First-principles data

OH-terminated monoclinic HfO2(001) (7.6 bridging OH nm⁻²), band of the bend of OH bonded to two Hf (the 2nd highest in wavenumber of 5 such; one mode per cell) at the reacting site after the step O-H* + HfCl4 → O-HfCl3* + HCl, simulation cell of 1.1 nm²
functional: PBEsol
remark: not checked against measurements; the product may have lower forms
IR intensity per cell with the field normal to the surface: 0.7 km/mol

otherwise H-covered Si(110), band of the wag of SiH2 bonded to Cl and Si (one mode per cell) at the reacting site before the step SiH2Cl* → SiH* + HCl(g) (at two bonded surface atoms (Si-SiH2Cl and Si-H)), 1.3 nm² cell
functional: PBEsol
remark: not checked against measurements; rough, from few k-points
IR intensity per cell summed over both in-plane directions: 35 km/mol

hydroxylated α-Al2O3(0001) with a bridging OH density of 15.3 nm⁻², band of the Mo-O stretch of O bonded to two Al and Mo (mixed with the skeletal bend at Al bonded to six O; one mode per cell) at the reacting site after the step O-H* + MoOCl4 → O-MoOCl3* + HCl, simulation cell of 1.4 nm²
functional: rev-vdW-DF2
remark: not checked against measurements; the product may have lower forms; less sure, as it couples to atoms that were held
IR intensity per cell with the field normal to the surface: 100 km/mol

clean Si0.75Ge0.25(001)-2×1, band of the rock of SiH3 bonded to Si (mixed with the motion of the slab's own bonds; 2 modes per cell) at the reacting site after the step SiH4(g) → SiH3* + H* (at the two atoms of one dimer (bare Si and bare Si)), simulation cell of 2.4 nm²
functional: rev-vdW-DF2
remark: not checked against measurements; the product may have lower forms
IR intensity per cell with the field normal to the surface: 1.5 km/mol

dimerized Ge(100) slab (2×1 reconstruction, one terminal H per dimer atom), band of the rock of CH3 bonded to N (the 2nd highest in wavenumber of 3 such; 3 modes per cell) at the reacting site after the step Ge-H* + Hf(NMe2)4 → Ge-Hf(NMe2)3* + HNMe2, simulation cell of 1.3 nm²
functional: PBEsol
remark: not checked against measurements; the product may have lower forms
IR intensity per cell with the field normal to the surface: 3.7 km/mol

hydroxylated (111) surface of bixbyite In2O3 with a bridging OH density of 3.4 nm⁻², band of the O-H stretch of OH bonded to two In (one mode per cell) at the reacting site before the step O-H* + SiMe3(NMe2) → O-SiMe3* + HNMe2, simulation cell of 1.8 nm²
functional: r²SCAN+rVV10
remark: not checked against measurements
IR intensity per cell with the field normal to the surface: 11 km/mol

hydroxylated tetragonal SrTiO3(001), SrO-ended, with 3.3 OH that bridge two Sr and 3.3 lattice OH per nm², band of the bend of OH bonded to two Sr and Ti (the higher in wavenumber of 2 such; 4 modes per cell), simulation cell of 1.2 nm²
functional: PBEsol
remark: not checked against measurements; the real surface's full reconstruction is left out
IR intensity per cell with the field normal to the surface: 0.3 km/mol

bare α-quartz SiO2(0001), closed by siloxane bridges, band of the rock of CH3 bonded to C (mixed with the C-C stretch of CH3 bonded to C; N-C stretch of CH2 bonded to C and N; the 3rd highest in wavenumber of 4 such; 3 modes per cell) at the reacting site after the step Hf(NEtMe)4 → Hf(NEtMe)3* + NEtMe*, simulation cell of 1.4 nm²
functional: r²SCAN+rVV10
remark: not checked against measurements; the product may have lower forms
IR intensity per cell with the field normal to the surface: 80 km/mol

β-Si3N4(0001) with 6.0 NH2 and 6.0 NH per nm², band of the rock of NH2 bonded to Si (one mode per cell) at the reacting site after the step N-H* + SiMe3Cl → N-SiMe2Cl* + CH4, 1.5 nm² cell
functional: HSE06-D3(BJ)
remark: not checked against measurements; the product may have lower forms; less sure, as it couples to atoms that were held
IR intensity per cell with the field normal to the surface: 3.5 km/mol

hydrogen-terminated diamond (111) surface with one H on each surface C, band of the bend of CH bonded to three C (2 modes per cell) at the reacting site before the step C-H* + HfCl4 → C-HfCl3* + HCl, simulation cell of 0.9 nm²
functional: r²SCAN+rVV10
remark: not checked against measurements
IR intensity per cell with the field normal to the surface: 0.0 km/mol

AlN(0001) with OH and H2O coadsorbed in a 3:1 ratio and occupying all top-layer Al sites, band of the O-H stretch of hydrogen-bonded OH bonded to Al (one mode per cell), simulation cell of 1.0 nm²
functional: PBEsol
remark: not checked against measurements; the slab has an unscreened polarization field; rough, from few k-points
IR intensity per cell summed over both in-plane directions: 400 km/mol

bare molybdenum (110) substrate, band of the in-plane vibration of H bonded to three Mo (mixed with the up-and-down vibration of H bonded to three Mo; the higher in wavenumber of 2 such; one mode per cell) at the reacting site before the step Br* + H* → HBr (earlier: HBr dissociates at a bond to H), simulation cell of 1.1 nm²
functional: PBEsol
remark: not checked against measurements
IR intensity per cell with the field normal to the surface: 0.4 km/mol

amorphous InGaZnO4 surface with 6.9 OH groups per nm², band of the bend of OH bonded to two Zn (the highest in wavenumber of 3 such; one mode per cell), simulation cell of 1.2 nm²
functional: PBEsol
remark: not checked against measurements; one small patch, and a learned potential made the glass; rough, from few k-points
IR intensity per cell summed over both in-plane directions: 140 km/mol

clean Si0.25Ge0.75(001)-2×1, band of the Si-Ge stretch of GeH3 bonded to Si (mixed with the motion of the slab's own bonds; one mode per cell) at the reacting site after the step GeH4(g) → GeH3* + H* (at the two atoms of one dimer (bare Si and bare Si)), simulation cell of 2.5 nm²
functional: rev-vdW-DF2
remark: not checked against measurements; the product may have lower forms
IR intensity per cell with the field normal to the surface: 0.1 km/mol

4H-SiC(0001), with one H on each top Si atom, band of the bend of SiH bonded to three C (24 modes per cell), 1.0 nm² cell
functional: PBEsol
remark: not checked against measurements; rough, from few k-points
IR intensity per cell summed over both in-plane directions: 7200 km/mol